Calculated properties

Q: What does DFT (r2SCAN) give for an In atom (neighbours O at 2.03, 2.16, 2.18 and 2.27 Å; nearest metal Zn at 2.80 Å; 1.98 Å from the defect) with the most spin in its sphere at an O vacancy (charge +1; the missing O was bonded to 1 In and 2 Zn; nearest metals Zn at 1.5 Å, In at 2.0 Å, Zn at 2.6 Å, Zn at 3.3 Å and Zn at 3.4 Å) in amorphous InGaZnO_x (In/Ga/Zn molar ratio 2/1/3) (remark: a learned potential made the glass; it may ionize in a larger cell; this form is never the stable one in HSE06)?
A: The net s spin on the atom (in its PAW sphere) is 0.066 electrons, the net p spin on the atom (in its PAW sphere) is 0.047 electrons and the net d spin on the atom (in its PAW sphere) is 0.015 electrons.

Task: estimate the ωB97X-D3(BJ) result for gaseous IrOCl3⁺ (doublet, cation of: trichlorooxoiridium).
Answer: Hirshfeld charge on the Ir atom 0.69 e, Hirshfeld charge on the O atom -0.04 e, least positive Hirshfeld charge on one Cl atom 0.10 e, most positive Hirshfeld charge on one Cl atom 0.12 e, Hirshfeld spin population on the Ir atom 0.44 and Hirshfeld spin population on the O atom 0.34

Task: estimate the PW6B95-D3(BJ)//ωB97X-D3(BJ) result for the gas-phase insertion NbF5 + SiH2 → Nb(SiH2F)F4 (remark: the same calculation in ωB97M-V missed its lab check on transition metals' reaction enthalpies).
Answer: reaction enthalpy at 298 K -199.4 kJ/mol

Task: estimate the r2SCAN-D4//ωB97X-D3(BJ) result for the gas-phase dissociation SiMe2Et → SiMe2 + C2H5 (remark: not checked against measurements).
Answer: bond dissociation energy at 0 K 2.59 eV

Q: What does ωB97M-V/C-PCM//B3LYP-D4 give for the aqueous oxidation of the Si-Ge bond of SiF3-GeH3 (a cluster model of SiGe) by H2O2 (3 further explicit waters, etchant at 1 mol/L, multistep oxidation) (remark: this method missed its lab check; ωB97M-V's barriers for Ge and SiGe are far above those from measured etch rates)?
A: The Gibbs energy barrier at 25 °C (largest rise from the reactants or any minimum reached first) is 68.3 kJ/mol and the log10 of the Eyring rate per bond in s⁻¹ (25 °C, 1 mol/L of etchant) is 0.8.

Task: estimate the optB88-vdW//r2SCAN+rVV10 result for H2 adsorbed on a full inhibitor layer of 2,2,6,6-tetramethyl-3,5-heptanedione (enol) (bound by Hthd → C11H19O2* + ½ H2; 1.3 per nm²) on clean Cu(111) surface (surface cell area 1.48 nm²) (remark: r2SCAN+rVV10 missed its lab check on layers' densities and losses).
Answer: molecular adsorption energy (negative if bound) 0.02 eV

Task: estimate the DFT (r2SCAN) result for an O atom (bonded to 2 In and 1 Ga; 2.60 Å from the defect) at an O vacancy holding one H (charge -1; as H on metal; the missing O was bonded to 3 In and 1 Zn; nearest metals In at 2.1 Å, Zn at 2.3 Å, In at 2.5 Å, In at 2.8 Å and Ga at 3.0 Å) in a-InGaZnO$_4$ (remark: such values missed their lab check; a learned potential made the glass; it may ionize in a larger cell; metals trap two of the electrons, and in HSE06 such forms are almost never as stable as charge +1; includes a lasting rearrangement of the glass).
Answer: quadrupole coupling C_Q of ¹⁷O 6.12 MHz and field-gradient asymmetry η 0.35

Q: What does r2SCAN-D4//ωB97X-D3(BJ) give for the gas-phase DI channel e⁻ + Ta(SiH$_3$)Cl$_4$ → 2e⁻ + Ta(SiH$_3$)Cl$_3$⁺ + Cl (remark: not checked against measurements)?
A: The thermochemical threshold energy at 0 K is 11.03 eV.

Task: estimate the rev-vdW-DF2 result for AlH$_3$(N(CH$_3$)$_3$)(ads) → AlH$_2$(N(CH$_3$)$_3$)(ads) + H(ads) on Ni(111) (remark: this method missed its lab check; it probably has a faster way to split).
Answer: activation barrier from the adsorbed reactant 0.01 eV and energy of the transition state relative to the gas-phase reactant -2.92 eV

Q: What does ωB97M-V//ωB97X-D3(BJ) give for gaseous LaI3 (name: lanthanum triiodide)?
A: The vertical ionization energy is 9.59 eV.

Q: What does r2SCAN + T-matrix and Boltzmann transport give for Mn at a substitutional site in cubic diamond (C) (charge state +1, 2 unpaired electrons, free-carrier scattering neglected, defect concentration 1 × 10²⁰ cm⁻³) (remark: this method missed its lab check on dopants that give free carriers; leaves out scattering by the defect's spin or reorientation)?
A: The mean phonon-defect scattering rate (4 THz) is 1.7 ns⁻¹, the mean phonon-defect scattering rate (6 THz) is 50 ns⁻¹, the mean phonon-defect scattering rate (8 THz) is 390 ns⁻¹, the mean phonon-defect scattering rate (12 THz) is 63 ns⁻¹, the mean phonon-defect scattering rate (16 THz) is 130 ns⁻¹ and the mean phonon-defect scattering rate (24 THz) is 110 ns⁻¹.

Q: What does hybrid DFT (HSE06) give for an O-site vacancy in tetragonal HfO$_4$Si [No. 141] (M$_{tot}$ = 0 μ_B at q = -2, M$_{tot}$ = 1 μ_B at q = -3) (remark: the spin is unsure)?
A: The mass-weighted displacement ΔQ between the charge states (-2/-3) is 1.84 amu^½ Å and the largest displacement of an atom between the charge states (-2/-3) is 0.12 Å.

Task: estimate the hybrid DFT (HSE06) result for an interstitial Li atom in bixbyite Dy$_2$O$_3$ (remark: a lower state may be missing; the carriers may be the host's own; the host's gap may be too narrow; this method missed its lab check; 4f levels left out).
Answer: transition level above valence band (+1/0) 5.00 eV and transition level below conduction band (+1/0) 0.48 eV

Task: estimate the DFT-LDA result for zinc-blende-type GaN alloyed with B at a cation fraction of 20.8% (fully relaxed, single Ga$_{38}$B$_{10}$N$_{48}$ SQS) (remark: not checked against measurements).
Answer: energy relative to the wurtzite phase 24.2 meV per formula unit

Task: estimate the DD-PBE0 on HSE06 geometries result for As substituting for N paired with a N-site vacancy in α-GaN (charge 0, spin 1/2, about Cs symmetry, nucleus: As with 4 Ga at 2.27 to 2.31 Å, part of the defect, 3.56 Å from the atom with the most spin).
Answer: quadrupole coupling eQVzz/h of ⁷⁵As 47.4 MHz and net spin on the atom (in its Voronoi cell) -0.004 electrons

Q: What does PBE0-D3(BJ)//ωB97X-D3(BJ) give for the gas-phase dissociative electron attachment e⁻ + GaH(NEtMe) → GaH + NEtMe⁻ (remark: not checked against measurements)?
A: The thermochemical threshold energy at 0 K is 1.11 eV.

Task: estimate the r2SCAN+rVV10 result for one triplet O2 molecule in SiO$_2$ (amorphous) (bottleneck of the migration path in one cell (ring of 9 Si, 9 O), centred 2.25 Å from the nearest unperturbed host atom, with a shortest contact of 2.56 Å between O and O) (remark: a learned potential made the glass; the search can miss sites where the gas takes an electron or reacts).
Answer: length of the hop over the barrier 6.2 Å, largest net move of an atom of the glass in the hop over the barrier 0.2 Å, barrier of that single hop from its shallower side (at coarser settings) 0.76 eV and barrier of that single hop from its deeper side (at coarser settings) 0.86 eV

Q: What does r2SCAN ΔSCF on HSE06 geometries give for an In atom (bonded to 3 As at 2.68 to 2.75 Å and 1 In at 3.07 Å; 2.1 Å from the defect's centre; 6.8 Å into the In0.5Ga0.5As from the interface) at an As vacancy (charge +1; 7.9 Å into the In0.5Ga0.5As from the interface) in a stack of Al$_2$O$_3$ film on a cation-terminated (001) In$_{0.5}$Ga$_{0.5}$As substrate (remark: atoms' shifts narrowly missed their lab check; one small model of the interface; the alloy is an ordered stand-in)?
A: The core-level In 3d binding-energy shift (relative to the mean line inside the In0.5Ga0.5As without the defect) is 0.16 eV.

Task: estimate the DFT (r2SCAN) result for a Zn atom (bonded to 4 O; 2.51 Å from the defect) at interstitial H (charge -1; as a hydroxyl; nearest metals Zn at 2.5 Å, Zn at 2.6 Å, In at 2.7 Å, Ga at 3.0 Å and Zn at 3.0 Å) in amorphous InGaZnO_x (In/Ga/Zn molar ratio 1/3/6) (remark: such values missed their lab check; a learned potential made the glass; it may ionize in a larger cell; metals trap two of the electrons, and in HSE06 such forms are almost never as stable as charge +1; includes a lasting rearrangement of the glass).
Answer: quadrupole coupling C_Q of ⁶⁷Zn 26.0 MHz and field-gradient asymmetry η 0.79

Q: What does hybrid DFT (HSE06) give for Ni substituting for Mg in rock-salt MgO (neutral defect with 2 unpaired electrons)?
A: The distance from Ni to O (the 6 nearest O) is 2.11 Å and the stretching force constant between Ni and O (the 6 nearest O) is 2.1 eV/Å².

Task: estimate the B2GP-PLYP-D3(BJ)//ωB97X-D3(BJ) result for the gas-phase ion-pair formation e⁻ + SnCl2(OMe2) → SnCl2⁻ + Me2O⁺ + e⁻ (remark: not checked against measurements).
Answer: thermochemical threshold energy at 0 K 9.04 eV

Q: What does PBEsol ΔSCF on r2SCAN+rVV10 geometries give for an N atom (in C2H7NOZr; bonded to 2 C and Zr, and to Zr of the surface) of the adsorbed product of the step (O)2Zr(NMe2)2* + H2O → (O)2Zr(NMe2)(OH)* + HNMe2 (earlier: Zr(NMe2)4 binds at O-H and loses NMe2 as HNMe2, then the grafted group loses NMe2 as HNMe2 to another O-H) on hydroxylated (-111) face of monoclinic-phase ZrO$_2$ bearing 4.5 bridging OH groups per square nanometer (coverage 0.75 × 10¹⁴ cm⁻²) (remark: not checked against measurements; the product may have lower forms)?
A: The core-level N 1s binding-energy shift (relative to N bonded to 2 C and Zr in gaseous Zr(NMe2)4) is -0.63 eV.

Task: estimate the transition-state theory with Eckart tunneling on ωB97M-V//ωB97X-D3(BJ) result for the gas-phase ligand substitution of NbBr$_5$ with SiH$_3$N(CH$_3$)$_2$, giving Nb(N(CH$_3$)$_2$)Br$_4$ and releasing SiH$_3$Br (remark: not checked against measurements).
Answer: log10 of the reaction probability per collision (100 °C, high-pressure limit) -10.8, log10 of the reaction probability per collision (200 °C, high-pressure limit) -10.0, log10 of the reaction probability per collision (300 °C, high-pressure limit) -9.5 and log10 of the reaction probability per collision (400 °C, high-pressure limit) -9.1

Task: estimate the DFT (r2SCAN) result for Zn diffusion via vacancies in cubic HfN [No. 225] (substituting for N, as a complex with a vacant N site) (remark: not checked against measurements; activation energies built on it missed their lab check).
Answer: migration barrier (in all three dimensions) 3.46 eV and top of the highest hop in which the guest moves (above the lowest guest-vacancy pair) 3.46 eV

Task: estimate the DFT (r2SCAN) result for I substituting for C in 3C-CSi (q = +3).
Answer: distance from I to Si (the 4 nearest Si) 2.40 Å and stretching force constant between I and Si (the 4 nearest Si) 10.0 eV/Å²

Q: What does DFT (PBEsol) give for Ru(0001)-supported Ir6 cluster (lowest-energy geometry found, no chemical reaction with the support) (remark: the same calculation in r2SCAN+rVV10 missed its lab check; a larger cell may hold a lower, longer shape)?
A: The binding energy per atom against isolated adatoms (positive if bound) is 0.76 eV, the energy to detach one atom as an isolated adatom is 1.37 eV, the energy per atom relative to the bulk metal is 0.75 eV, the binding energy per atom against free atoms (positive if bound) is 7.63 eV, the energy to split into adsorbed clusters of 4 and 2 atoms is 2.05 eV and the energy to split into adsorbed clusters of 3 and 3 atoms is 2.13 eV.

Q: What does DFT (r2SCAN) give for H_i in a-In-Ga-O (In:Ga = 1:2) (180-atom supercell, sample 2, E$_F$ at the CBM, referenced to ½H$_2$) (remark: a learned potential made the glass; the activation energy is too high, to judge by measurements)?
A: The lowest formation energy plus long-range migration barrier (charge +1) is 0.43 eV.

Q: What does optB88-vdW//r2SCAN+rVV10 give for the reaction MoCp2H2 → C10H11Mo* + H* (by C-H scission; MoCp2H2 = bis(cyclopentadienyl)dihydridomolybdenum) at a full inhibitor layer of bis(dimethylamino)dimethylsilane (bound by SiMe2(NMe2)2 → SiC6H17N2* + ½ H2; 2.0 per nm²) on clean Mo(110) surface (surface cell area 1.54 nm²) (remark: not checked against measurements; the inhibitors move aside, over an unknown barrier)?
A: The reaction energy (from the separated reactants to the adsorbed products) is -0.87 eV.

Task: estimate the LAK on r2SCAN geometries result for an O atom (bonded to 3 In at 2.04 to 2.10 Å) (the lower in coupling of 2 such) in amorphous In-Ga-Zn oxide (In:Ga:Zn = 10:1:1) (defect-free, quenched sample 4) (remark: such values missed their lab check; a learned potential made the glass).
Answer: quadrupole coupling C_Q of ¹⁷O 4.15 MHz

Q: What does optB88-vdW//rev-vdW-DF2 give for the reaction Ti(HF)(NH)F3* → Ti(NH)F3* + HF* on N/Ti-terminated TiN(100) (remark: the same calculation in rev-vdW-DF2 missed its lab check; freeing the products takes more than this barrier; a reactant or product has no intact minimum)?
A: The activation barrier from the adsorbed reactant is 0.26 eV.

Task: estimate the hybrid DFT (HSE06) result for W on Ga's site in β-Ga2O3 [C2/m] (on the Ga site with 6 O neighbours at a mean 2.00 Å, net spin 2 μB at charge +1 and 3 μB at charge 0) (remark: such values missed their lab check).
Answer: relaxation energy (charge +1, from the geometry of charge 0) 0.99 eV, Huang Rhys factor (charge +1, from the geometry of charge 0) 17, effective phonon energy (charge +1, along the +1/0 configuration coordinate) 52 meV and effective phonon energy (charge 0, along the +1/0 configuration coordinate) 49 meV

Task: estimate the DFT-LDA result for (Y, Mo) co-doped anatase TiO$_2$ (2 Y_Ti + 1 Mo_Ti in 8 f.u.) (lowest-energy config. found, stress = 0, SG P1, ideal anatase axes, a ≤ b, single domain, const. strain, T = 0 K) (remark: the same calculation in r2SCAN+rVV10 missed its lab check; the anatase cell is partly reconstructed; the cell is polar, so this may be a frozen ferroelectric's response).
Answer: mean static permittivity 45.4, static permittivity along a 27.3, static permittivity along b 92.5 and static permittivity along c 16.5